fluorine-on-oxygen substitutional defect in InGaZnO₄ (amorphous, low density, 4.75 g/cm³), O site with d(O–Ga) = 1.82 Å and d(O–In) = 2.06, 2.11 Å in the defect-free cell, εF at CBM, μ = ½E(F₂) and ½E(O₂); HSE06 (remark: a learned potential made the glass; not checked against measurements; one site in one model; the ion has left its site, so it's more like an interstitial near a neutral vacancy); defect formation energy, q = -1 0.48 eV
V_O near the SiO₂/4H-SiC(112̄0) interface, 2.0 Å into the amorphous SiO2 from interface 1, at a site bonded to 2 Si, Fermi level at the VBM of 4H-SiC, against O2 molecules; HISS (remark: one site in one model; the defect moves or rebonds away from this site; a nearby site is lower; a lower state of another sort isn't counted; not converged with the cell's size; not checked against measurements); formation energy (q = -2) 11.82 eV
a-Ga₂O₃:O_i, site whose q = 0 relaxed structure is a peroxide, Ga–O distances 1.97 and 2.01 Å to one O and 1.88 and 2.12 Å to its partner, n-type limit with EF at the CBM, ½O₂ reservoir; DD-PBE0 (remark: a learned potential made the glass; not checked against measurements, and a related check on crystals missed; a single hole may be bound too weakly; one site in one model); defect formation energy, q = -1 -0.79 eV
Al(CH3) adsorbed on Rh(111); optB88-vdW//rev-vdW-DF2 (remark: the same calculation in rev-vdW-DF2 missed its lab check); formation energy with Al(s), CH₄(g) and H₂(g) as reference states -1.46 eV